Crystal & Symmetry & System & Method & Result \\
\hline
Mg₂IrAl₃ & P6₃/mmc & Ir_Al× defect, 36-atom supercell, referenced to the pure elements & MACE-MPA-0 (machine-learned potential) & formation energy -0.93 eV \\
CeCu2Si2 & I4/mmm & (100) surface, 8.1 Å film & MACE-MPA-0 (machine-learned potential) & surface energy 1.45 J/m2 \\